{"formula": "RbAgBr2", "sg": "R-3m", "case": "on the lattice of RbKBr2", "xc": "r2SCAN0+SOC", "computed Eg [eV]": 4.3}
{"formula": "AsBi5", "sg": "Cm, monoclinic", "xc": "DFT (LDA)", "computed Eg [eV]": 0.0}
{"formula": "W2TiSi2C5", "sg": "R3m", "xc": "r2SCAN+rVV10", "computed Eg [eV]": 0.0}
{"formula": "Y3PtZn3Si2", "sg": "P-62m", "xc": "DFT-HSE06", "computed Eg [eV]": 0.0}
{"formula": "Pb2PtS6", "sg": "C2/m", "xc": "revPBE0+SOC", "computed Eg [eV]": 0.8}
{"formula": "cubic ZrO2", "xc": "DFT-HSE06", "computed Eg [eV]": 5.0, "experiment": "band gap = 5.8 eV (cubic fluorite, indirect)"}
{"formula": "Mg2Zn2Se3Te", "sg": "Cm, monoclinic", "xc": "DD-PBE0", "computed Eg [eV]": 2.2}
{"formula": "K2BaMo2O8", "sg": "R-3m, rhombohedral", "case": "+2% uniaxial deformation along [1-100]", "xc": "DFT-HSE06", "computed Eg [eV]": 6.0}
{"formula": "Ba3SrAg4Se6", "sg": "Cm, monoclinic", "case": "-0.5% biaxial strain parallel to (100)", "xc": "optPBE-vdW", "computed Eg [eV]": 1.1}
{"formula": "AgCaScF6", "sg": "P3, trigonal", "xc": "DD-RSH-CAM", "computed Eg [eV]": 8.7}
{"formula": "beta-Si3N4", "sg": "P63/m, hexagonal", "case": "+1% biaxial strain parallel to (0001)", "xc": "DFT-HSE06", "computed Eg [eV]": 5.9, "experiment": "unstrained Si3N4 (amorphous): band gap = 5.0 eV (approximate value)"}
{"formula": "RuIr2", "sg": "Cmcm, orthorhombic", "case": "with the lattice vectors of RuCu2", "xc": "r2SCAN+SOC", "computed Eg [eV]": 0.0}
{"formula": "MoPt2Cu", "sg": "P4/mmm", "xc": "DFT-HSE06", "computed Eg [eV]": 0.0}
{"formula": "Hg3S2Se", "sg": "Pmn21", "case": "on the lattice of Cd3S2Se", "xc": "DFT-HSE06", "remark": "doubtful: the cells may be in different spin or electronic states, so their differences needn't come from the stated change", "computed Eg [eV]": 0.2}
{"formula": "Sc8Se7S5", "sg": "C2", "xc": "r2SCAN0", "computed Eg [eV]": 2.3}
{"formula": "TaNbCo6Al4", "sg": "I4/mmm, tetragonal", "case": "(001) biaxial strain, ε∥ = -2.25%, ε⊥ = 0", "xc": "AM05", "computed Eg [eV]": 0.0}